Simulation summary

compound  symmetry  system  theory  remark  result
zinc-blende ZnS  F-43m  Na on Zn's site, in its lowest form at each charge  HSE  not checked against measurements  relaxation volume (charge -1, Fermi level at the valence band top) 11.6 Å³; relaxation volume (charge -1, Fermi level at the conduction band bottom) 1.5 Å³; slope of the formation energy with tensile biaxial strain in the (001) plane (charge -1, Fermi level at the valence band top) -45 meV/%; slope of the formation energy with tensile strain under uniaxial stress along [110] (charge -1, Fermi level at the valence band top) -23 meV/%
alpha-GaN  -  point defect Be_Ga, in its lowest form at each charge  HSE  not checked against measurements  relaxation volume (charge 0) -3.4 Å³; slope of the formation energy with tensile biaxial strain in the (001) plane (charge 0) 108 meV/%; slope of the formation energy with tensile strain under uniaxial stress along [100] (charge 0) 37 meV/%
α-Al2O3  R-3c  point defect Pd_Al, in its lowest form at each charge  r²SCAN  not checked against measurements  relaxation volume (charge 0) 7.7 Å³
monoclinic ZrO2  P21/c  interstitial W, in the lowest form on its migration path  r²SCAN  a rival form or path lies close; not checked against measurements  relaxation volume (charge +2, Fermi level at the valence band top) 14.9 Å³; relaxation volume (charge +2, Fermi level at the conduction band bottom) 15.2 Å³
monoclinic HfO2  P21/c  N_O-V_O complex, in its lowest form at each charge  r²SCAN  not checked against measurements  relaxation volume (charge -1, Fermi level at the valence band top) 1.4 Å³; relaxation volume (charge -1, Fermi level at the conduction band bottom) 0.5 Å³; slope of the formation energy with tensile biaxial strain in the (001) plane (charge -1, Fermi level at the valence band top) -38 meV/%; slope of the formation energy with tensile strain under uniaxial stress along [100] (charge -1, Fermi level at the valence band top) -55 meV/%
TiSi2  Fddd  point defect Cl_i, most stable site, Cl takes a site of Si and pushes that atom out, Cl next to 5 Ti and 10 Si, host Si displaced off the lattice sites  r²SCAN  rough, from a coarse k-mesh  relaxation volume 21.2 Å³
RhAl  Pm-3m  interstitial H (H_i) diffusion, at the highest saddle for diffusion in three dimensions, H next to 3 Rh and 2 Al  r²SCAN  rough, from a coarse k-mesh  relaxation volume 4.2 Å³
beta-Si3N4  -  point defect Al_Si, in its lowest form at each charge  HSE  not checked against measurements  relaxation volume (charge 0) 5.0 Å³
CuAu-I ordered InGaAs2  P-4m2  point defect H_i, an ordered alloy, in the lowest form on its migration path  r²SCAN  a rival form or path lies close; not checked against measurements  relaxation volume (charge +1, Fermi level at the valence band top) 14.8 Å³; relaxation volume (charge +1, Fermi level at the conduction band bottom) 30.2 Å³
α-quartz SiO2  P3221  V_O-V_O complex, in its lowest form at each charge  HSE  not checked against measurements  relaxation volume (charge -1, Fermi level at the valence band top) -13.6 Å³; relaxation volume (charge -1, Fermi level at the conduction band bottom) -30.4 Å³
4H-SiC  P63mc  As_Si-O_C complex, in its lowest form at each charge  r²SCAN  not checked against measurements  relaxation volume (charge +2, Fermi level at the valence band top) 3.6 Å³; relaxation volume (charge +2, Fermi level at the conduction band bottom) 4.3 Å³; slope of the formation energy with tensile biaxial strain in the (001) plane (charge +2, Fermi level at the valence band top) -209 meV/%; slope of the formation energy with tensile strain under uniaxial stress along [100] (charge +2, Fermi level at the valence band top, minimum over orientations) -122 meV/%; slope of the formation energy with tensile strain under uniaxial stress along [100] (charge +2, Fermi level at the valence band top, maximum over orientations) -8 meV/%
InGaZnO4  P2/m  W on In's site next to a vacancy of In, with its cations ordered, in its lowest form at each charge  HSE  not checked against measurements  relaxation volume (charge 0) 0.8 Å³; slope of the formation energy with tensile biaxial strain in the (001) plane (charge 0) 180 meV/%; slope of the formation energy with tensile strain under uniaxial stress along [100] (charge 0) 48 meV/%
Nb  Im-3m  interstitial C  r²SCAN  -  relaxation volume (216-site supercell) 8.4 Å³; distance from the defect atom to the nearest Nb atom 2.07 Å; Bader charge of the C defect atom -1.88 e
MoSi2  I4/mmm  point defect Al_Si  r²SCAN  -  relaxation volume (225-site supercell) 2.3 Å³; distance from the defect atom to the nearest Si atom 2.58 Å; Bader charge of the Al defect atom 1.96 e
β-Ga2O3  -  point defect Ti_Ga, in its lowest form at each charge  DD-r2SCAN  not checked against measurements  relaxation volume (charge +1, Fermi level at the valence band top) 1.3 Å³; relaxation volume (charge +1, Fermi level at the conduction band bottom) 8.5 Å³; slope of the formation energy with tensile biaxial strain in the (001) plane (charge +1, Fermi level at the valence band top) -6 meV/%; slope of the formation energy with tensile strain under uniaxial stress along [100] (charge +1, Fermi level at the valence band top) 3 meV/%
wurtzite AlN  -  point defect Sb_N, in its lowest form at each charge  r²SCAN  not checked against measurements  relaxation volume (charge +1, Fermi level at the valence band top) 22.9 Å³; relaxation volume (charge +1, Fermi level at the conduction band bottom) 29.6 Å³; slope of the formation energy with tensile biaxial strain in the (001) plane (charge +1, Fermi level at the valence band top) -465 meV/%; slope of the formation energy with tensile strain under uniaxial stress along [100] (charge +1, Fermi level at the valence band top) -166 meV/%
diamond-cubic Ge  Fd-3m  point defect O_i, in its lowest form at each charge  r²SCAN  -  relaxation volume (charge 0) 13.8 Å³; slope of the formation energy with tensile biaxial strain in the (001) plane (charge 0, minimum over orientations) -82 meV/%; slope of the formation energy with tensile biaxial strain in the (001) plane (charge 0, maximum over orientations) -77 meV/%; slope of the formation energy with tensile strain under uniaxial stress along [110] (charge 0, minimum over orientations) -78 meV/%; slope of the formation energy with tensile strain under uniaxial stress along [110] (charge 0, maximum over orientations) -1 meV/%
diamond cubic Si  Fd-3m  Al_Si-O_i complex, in its lowest form at each charge  DD-r2SCAN  -  relaxation volume (charge -1, Fermi level at the valence band top) 16.1 Å³; relaxation volume (charge -1, Fermi level at the conduction band bottom) 18.9 Å³; slope of the formation energy with tensile biaxial strain in the (001) plane (charge -1, Fermi level at the valence band top, minimum over orientations) -127 meV/%; slope of the formation energy with tensile biaxial strain in the (001) plane (charge -1, Fermi level at the valence band top, maximum over orientations) -125 meV/%; slope of the formation energy with tensile strain under uniaxial stress along [110] (charge -1, Fermi level at the valence band top, minimum over orientations) -104 meV/%; slope of the formation energy with tensile strain under uniaxial stress along [110] (charge -1, Fermi level at the valence band top, maximum over orientations) -14 meV/%
zincblende AlAs  F-43m  C_As-V_As complex, in its lowest form at each charge  r²SCAN  not checked against measurements  relaxation volume (charge 0) -39.7 Å³; slope of the formation energy with tensile biaxial strain in the (001) plane (charge 0, minimum over orientations) 157 meV/%; slope of the formation energy with tensile biaxial strain in the (001) plane (charge 0, maximum over orientations) 217 meV/%; slope of the formation energy with tensile strain under uniaxial stress along [110] (charge 0, minimum over orientations) 37 meV/%; slope of the formation energy with tensile strain under uniaxial stress along [110] (charge 0, maximum over orientations) 133 meV/%
cubic diamond (C)  -  point defect H_i, in its lowest form at each charge  HSE  -  relaxation volume (charge 0) 4.9 Å³; slope of the formation energy with tensile biaxial strain in the (001) plane (charge 0) -252 meV/%; slope of the formation energy with tensile strain under uniaxial stress along [110] (charge 0, minimum over orientations) -233 meV/%; slope of the formation energy with tensile strain under uniaxial stress along [110] (charge 0, maximum over orientations) -17 meV/%
cubic Sc2O3  Ia-3  Cl on O's site next to a vacancy of O, in the lowest form on its migration path  GGA-PBEsol  a rival form or path lies close; not checked against measurements  relaxation volume (charge +3, Fermi level at the valence band top) 13.2 Å³; relaxation volume (charge +3, Fermi level at the conduction band bottom) 16.2 Å³
TiSi  Pnma  C migration by the interstitial mechanism, at the highest saddle for diffusion along [010], C next to 2 Ti and 2 Si  r²SCAN  rough, from a coarse k-mesh  relaxation volume 8.5 Å³
L12 Al3Sc  Pm-3m  point defect Li_Sc  GGA-PBEsol  not checked against measurements  relaxation volume -2.0 Å³; slope of the formation energy with tensile biaxial strain in the (001) plane 18 meV/%; slope of the formation energy with tensile strain under uniaxial stress along [100] 7 meV/%
PtAl2  Fm-3m  Al on Pt's site  r²SCAN  -  relaxation volume (96-site supercell) 5.0 Å³; Bader charge of the antisite Al atom -1.90 e